Simulation summary

MgZr3Tc2 (space group P4/mmm) / r²SCAN / plasma energy: 3.89 eV / Fermi-surface rms average of vF: 4.24 ×10⁵ m/s / product of electrical resistivity ρ and carrier mean free path λ: 15.2 ×10⁻¹⁶ Ω m² / smallest principal plasma frequency: 3.65 eV / maximum Drude plasma frequency: 4.01 eV / electrical resistivity times electron mean free path (ρ·λ) for transport along the best axis: 13.9 ×10⁻¹⁶ Ω m²
Mg3MnRh3 (space group R-3m) / r²SCAN / ΔHf: -0.40 eV/atom